Computed values

Sr2ZnOsO6 (P4/mmm); DFT-PBEsol; DOS near EF (about ±0.2 eV): 0.581 states/eV per atom
Al (Fm-3m), +2% biaxial strain in the (001) plane; DFT-PBEsol; DOS near EF (about ±0.2 eV): 0.395 states/eV per atom; average vF: 15.02 10⁵ m/s; mean in-plane stress (negative in compression): 2.955 GPa
Co4HfVSi4 (Cmmm); DFT-PBEsol; DOS near EF (about ±0.2 eV): 0.609 states/eV per atom; electron spin polarization in an energy window around EF: 11.31 %; largest local spin magnetic moment μ_spin: 0.867 μ_B
HfReS2Se2 (P-6m2), (0001)-plane biaxial strain: +2.4%, cell clamped out of plane; PBE+D3(BJ); DOS near EF (about ±0.2 eV): 0.400 states/eV per atom
SrAl2GeO6 (P4/mmm), pressure: 2 GPa; DFT-PBEsol; DOS near EF (about ±0.2 eV): 0.677 states/eV per atom
V2GaN (P63/mmc), uniaxially strained by +1% along [0001]; DFT-PBE; DOS near EF (about ±0.2 eV): 0.792 states/eV per atom; elastic strain energy: 0.798 meV atom⁻¹; stress along the uniaxial loading direction (positive for tension): 1.906 GPa
Pb2FeSe2Te (P3m1); DFT-PBEsol; DOS near EF (about ±0.2 eV): 0.913 states/eV per atom; electron spin polarization in an energy window around EF: -62.97 %; largest local spin magnetic moment μ_spin: 3.140 μ_B
hcp Y (P63/mmc); rSCAN; DOS near EF (about ±0.2 eV): 1.805 states/eV per atom
La2PtSi6 (Amm2), biaxially strained by -2.4% in the (001) plane; DFT-PBEsol; DOS near EF (about ±0.2 eV): 0.356 states/eV per atom; elastic strain energy: 13.18 meV atom⁻¹; mean in-plane stress (negative in compression): -4.517 GPa
V4Nb2N3 (C2/m); DFT-PBE; DOS near EF (about ±0.2 eV): 0.574 states/eV per atom
AuAgIn (F-43m); DFT-PBEsol; DOS near EF (about ±0.2 eV): 0.390 states/eV per atom; unscreened plasma energy averaged over polarisation directions: 8.084 eV; ρ × λ (directional average): 9.127 10⁻¹⁶ Ω m²
HfZr2TiSi4 (Pmm2); DFT-PBE; DOS near EF (about ±0.2 eV): 0.406 states/eV per atom
BaSrCrO3 (Imm2), at 3 GPa; DFT-PBEsol; DOS near EF (about ±0.2 eV): 0.301 states/eV per atom; electron spin polarization in an energy window around EF: 55.88 %; largest local spin magnetic moment μ_spin: 2.602 μ_B
PbHgSeTe (P4/mmm), pressure: 2 GPa; DFT-PBEsol; DOS near EF (about ±0.2 eV): 0.266 states/eV per atom; average vF: 6.988 10⁵ m/s
inverse Heusler Fe2NiSi, pressure: 15 GPa; DFT-PBEsol; DOS near EF (about ±0.2 eV): 1.028 states/eV per atom; average vF: 2.678 10⁵ m/s; electron spin polarization in an energy window around EF: -49.90 %; largest local spin magnetic moment μ_spin: 2.345 μ_B
NbO2, 2D sheet, uniaxially strained by +1.6% along a shortest lattice vector, transverse dimensions unchanged; DFT-PBE (remark: doubtful: the cells may differ in a second way, such as a distortion that only some of them made, so their differences needn't come from the stated change); DOS near EF (about ±0.2 eV): 0.667 states/eV per atom; elastic strain energy: 2.058 meV atom⁻¹; σ2D (uniaxial, tensile positive): 2.726 N/m